Computed values

* dipolar dissociation (DD) channel e⁻ + RuO(OH) → [OH]⁻ + [RuO]⁺ + e⁻ (gas phase): PBE0-D3(BJ)//ωB97X-D3(BJ) (remark: not checked against measurements; a ground state's spin is unsure) 0 K thermochemical limit for the reaction 10.77 eV
* Al in place of one Rh atom 2.2 Å below the stepped Rh(211) surface: rev-vdW-DF2 (remark: this method missed its lab check on pure metals) E$_{sub}$ (Al replacing Rh, solid Al and Rh as references) -2.12 eV, impurity segregation energy, E(this site) − E(same site type 4.5 Å deep) -0.47 eV
* the Si-terminated fluorite NiSi2(111) / 7 atomic planes of N-terminated rock-salt TaN(111) / Si-terminated fluorite NiSi2(111) junction, listed from the bottom up, matched at 3:4:3 surface cells, strained by up to 3%, each crystal's close-packed rows turned from the last one's by 30° then 30°, the two leads aligned: r2SCAN (remark: an idealized interface) vertical distance between the facing atomic planes of TaN and the NiSi$_{2}$ below it 1.57 Å, shortest Si-N distance across the bottom TaN/NiSi$_{2}$ interface 1.79 Å, shortest Si-Ta distance across the bottom TaN/NiSi$_{2}$ interface 2.69 Å, shortest Ni-N distance across the bottom TaN/NiSi$_{2}$ interface 2.64 Å, shortest Ni-Ta distance across the bottom TaN/NiSi$_{2}$ interface 2.91 Å
* the gas-phase dissociation RuClBr3⁺ → RuBr3 + Cl⁺: ωB97M-V//ωB97X-D3(BJ) (remark: not checked against measurements) ΔE of dissociation at 0 K 6.07 eV
* monoclinic zirconium dioxide (space group P2$_{1}$/c), La on the Zr site, charge +2, spin 3/2, about C1 symmetry, nucleus: Zr with 7 O at 2.01 to 2.35 Å, 6.66 Å from the atom with the most spin: HSE06 (remark: a lower, rearranged state exists; the isotropic part is numerically unsure by about 3 MHz; the isotropic part lacks core polarization) smallest-magnitude principal value of the ⁹¹Zr hyperfine tensor 4.20 MHz, A(⁹¹Zr) principal value (middle in magnitude) 5.25 MHz, zirconium-91 principal hyperfine coupling (largest in magnitude) 5.76 MHz
* a shorted capacitor of polar (Pca21) HfO2 (001) between N-ended TaN(111) electrodes, 8 cation planes thick, rock-salt TaN strained to fit the film, abrupt single-domain model, polarization counted from cubic fluorite: PBEsol on r²SCAN+rVV10 geometries (remark: the same calculation in r2SCAN+rVV10 missed its lab check; an electrode reconstructed; includes any change in the interface's bonding) ΔΦ$_{B}$ for electrons (P away from electrode − P toward electrode) -1.41 eV
* amorphous 1:3:2 indium-gallium-zinc oxide, Ga atom (neighbours O at 1.84, 1.85, 1.85 and 1.87 Å; nearest metal Ga at 2.96 Å), quenched, defect-free, sample ID 7: r²SCAN ΔSCF (remark: not checked against measurements; a learned potential made the glass) ΔBE(Ga 2p) relative to the Ga mean in the defect-free film 0.10 eV
* e + SbOF$_{3}$ → O + SbF$_{3}$+ + 2e (dissociative ionization, gas phase): PBE0-D3(BJ)//ωB97X-D3(BJ) (remark: not checked against measurements) 0 K thermochemical limit for the reaction 13.69 eV
* polar o-phase of ZrO$_{2}$ (Pca2_1) with Ge substituting 6.25% of the cations and 3.12% of the O sites left vacant without charge compensation, stress-free, Zr$_{30}$Ge$_{2}$O$_{62}$ SQS supercell, one configuration: r2SCAN (remark: not checked against measurements) tr(ε^S)/3 (static, relative) 26.1, orientationally averaged ε$_{∞}$ 5.06, clamped static relative permittivity along a (long axis) 23.4, ε$_{22}$^S (static) 26.7, static dielectric constant along the polar c axis at fixed strain 28.3
* gas-phase reaction [GaF3]2 → 2 GaF3: a collision-limit estimate on PBE0-D3(BJ) (remark: not checked against measurements) log10 of the upper-bound first-order rate constant (s⁻¹) in the high-pressure limit at 200 °C 0.5, log10 of the upper-bound first-order rate constant (s⁻¹) in the high-pressure limit at 300 °C 3.6, log10 of the upper-bound first-order rate constant (s⁻¹) in the high-pressure limit at 400 °C 5.7
* the gas-phase dissociative electron attachment e⁻ + CoF(OH) → Co(OH)⁻ + F: B2GP-PLYP-D3(BJ)//ωB97X-D3(BJ) (remark: not checked against measurements; an electronic state is unsure) 0 K thermochemical limit for the reaction 4.27 eV
* interstitial N at the (10 $\bar{6}$ $\bar{4}$ 1)/(8 $\bar{6}$ $\bar{2}$ $\bar{9}$) asymmetric grain boundary (70°) of hcp Ru, number 16 of 130 candidate sites, most stable first, ranked by a machine-learned force field, solute areal density 0.99 nm⁻²: RPBE (remark: not checked against measurements) segregation energy E$_{seg}$, referenced to the lowest-energy site in bulk Ru (negative means segregation is favorable) -1.43 eV
* polar orthorhombic (Pca2_1) Hf$_{0.5}$Zr$_{0.5}$O$_{2}$, Al on 3.12% of cation sites, Sc on 3.12% of cation sites, compensating O vacancies on 1.56% of O sites, stress-free, Hf$_{15}$Zr$_{15}$AlScO$_{63}$ SQS supercell, one configuration: r²SCAN+rVV10 ρ 7.942 g/cc, effective polar phonon wavenumber 304 1/cm
* bare tungsten(110), reaction Hf(OtBu)4 → Hf(OtBu)3* + OtBu* (Hf(OtBu)4 = tetrakis(tert-butoxo)hafnium) at a full inhibitor layer of acetylacetone (enol) (bound by Hacac → C5H7O2* + ½ H2; 2.7 per nm²), 1.48 nm² supercell, gas pressure 10 Pa: transition-state theory on optB88-vdW//r²SCAN+rVV10 (remark: not checked against measurements; from a constrained structure, not a true saddle; the inhibitors move aside, over an unknown barrier; with estimated vibrations) log10 of the first-order rate constant for reaction of the adsorbed species, in s⁻¹, at 250 °C -33.8
* bare copper(111), tricarbonyl(2,3-dimethylbutadiene)ruthenium adsorbed on a full inhibitor layer of pyridine (bound by pyridine → C5H4N* + ½ H2; 4.7 per nm²), less one molecule per cell,, lateral cell area: 1.48 nm²: transition-state theory on optB88-vdW//r²SCAN+rVV10 (remark: not checked against measurements; with estimated vibrations) E$_{a}$(molecular desorption, 250 °C) in the Arrhenius rate law 0.97 eV, log10 of the rate constant for non-dissociative desorption in s⁻¹ at 150 °C 6.8, log10 of the rate constant for non-dissociative desorption in s⁻¹ at 250 °C 9.1, log10 of the rate constant for non-dissociative desorption in s⁻¹ at 350 °C 10.6
* protonolysis reaction AlF$_{3}$(g) + HCOOH(g) → Al(HCOO)F$_{2}$(g) + HF(g): ωB97X-D3(BJ) entropy of reaction at 298 K and 1 bar -28.1 J/(mol K), ΔZPE of reaction -5.1 kJ/mol